First-principles data

* LiInNb3Cl9 (P-1), (01-1) surface, ending in Cl over Cl, Cl and Li, from the bulk band edges: r2SCAN ionization potential 5.11 eV
* bixbyite In$_{2}$O$_{3}$, diffusion of the $\mathrm{Mg_{In}}$-$\mathrm{V_{In}}$ complex, -4 charge state: r2SCAN (remark: The guest and the vacancy have formal charges of one sign, so they may repel, and be kept together only by the definition; this method missed its lab check) energy barrier for migration in three dimensions 1.98 eV